MACE-MPA-0 (machine-learned potential) predicts that Al2Ru3Si (space group Cmmm) (remark: without LO-TO splitting) has a highest Γ-point phonon frequency of 341 cm⁻¹.
DFT-r2SCAN gives BFe6P2 (space group P-62m) (ferromagnetic) a net magnetic moment μ of 1.4 μB/atom.